Computed values

| Crystal | Symmetry | System | Functional | Remark | Result |
|---|---|---|---|---|---|
| TaNbCo5Ni | P4/mmm | Fe substituting for Co (next to 8 Co and 4 Nb), 1 in 20 | DFT-r2SCAN | - | mean density of states in a window of roughly ±0.4 eV centred on E<sub>F</sub> 0.504 states/eV per atom; electron spin polarization in an energy window around E<sub>F</sub> -65.46 %; total spin magnetic moment of the cell 11.51 Bohr magnetons; maximum spin magnetic moment on a single atom 2.251 Bohr magnetons |
| sphalerite (SZn) | - | rhodium dopant on a zinc site (Rh<sub>Zn</sub>), 12.5% Rh | PBEsol+DMFT | - | largest persistent d-electron local moment in the paramagnet 2.274 Bohr magnetons; largest instantaneous d-shell magnetic moment 2.397 Bohr magnetons |
| HfSSe<sub>3</sub>Ti | #6 | 2D sheet, 1 layer | HSE06+D3(BJ) | doubtful: this k-mesh is coarse for a metal | IP 5.88 eV |
| S<sub>3</sub>Se<sub>2</sub>TeZr<sub>3</sub> | #156 | - | TM | doubtful: it includes the strain energy of another functional's geometry | formation energy per atom -1.44 eV per atom |
| SSe<sub>7</sub>Sn<sub>2</sub>Ti<sub>2</sub> | #1 | neutral vacancy on the selenium sublattice (V<sub>Se</sub>) (site 2 of 5), 36-atom cell, from the pure elements | mBEEF | doubtful: it includes the strain energy of another functional's geometry | formation energy E<sub>f</sub> -0.27 eV |
| HfSiW | #62 | - | DFT (LDA) | - | mean density of states in a window of roughly ±0.4 eV centred on E<sub>F</sub> 0.403 states/eV per atom |
| As<sub>3</sub>Ge<sub>2</sub>SeY<sub>6</sub> | #2 | - | DFT-r2SCAN | - | unit cell dimension a 4.073 Å; b-axis lattice constant 8.342 Å; cell parameter along the c axis 9.251 Å |
| Ba<sub>3</sub>Ca<sub>8</sub>Sr<sub>3</sub> | #2 | neutral antisite strontium on the calcium sublattice (Sr<sub>Ca</sub>) (next to 4 Ba, 6 Ca and 2 Sr), 28-atom cell | DFT (LDA) | - | mean density of states in a window of roughly ±0.4 eV centred on E<sub>F</sub> 1.402 states/eV per atom |
| Hf3Ti2C2N3 | Imm2 | neutral Ti vacancy (next to 4 C and 2 N), 50-atom cell, from the pure elements | DFT-PBEsol | - | formation energy E<sub>f</sub> 5.43 eV |
| AlC<sub>4</sub>Nb<sub>2</sub>Ti(010) | #12 | 7.7 Å film | r2SCAN+SOC | - | computed band gap 0.00 eV |
| La2PdSi3 | Fmmm | Ca substituting for La (next to 4 Pd and 8 Si), 1 in 8 | PET-MAD-S 1.6 (machine-learned potential) | - | substitution energy 0.63 eV |
| Ge<sub>5</sub>S<sub>6</sub> | #12 | - | DFT-PBEsol | - | formation energy per atom -0.30 eV per atom |
| Mo<sub>3</sub>N<sub>2</sub>(10-11) | #166 | 4.9 Å film | DFT-PBEsol | - | WF 4.59 eV |
| ordered MoS<sub>0.5</sub>Te<sub>1.5</sub> | #156 | neutral vacancy on the tellurium sublattice (V<sub>Te</sub>) (site 4 of 6), 36-atom cell, from the pure elements | TM | doubtful: it includes the strain energy of another functional's geometry | formation energy E<sub>f</sub> 2.79 eV |
| Ba<sub>4</sub>Ir<sub>2</sub>O<sub>9</sub> | #164 | selenium dopant on an oxygen site (Se<sub>O</sub>) (6-fold site), 1 in 18 | DFT-PBEsol | - | substitution energy 3.09 eV |
| BaO(10-10) | #194 | 11.7 Å film | SevenNet-l3i5 (machine-learned potential) | - | surface energy per unit area 0.42 J/m^2 |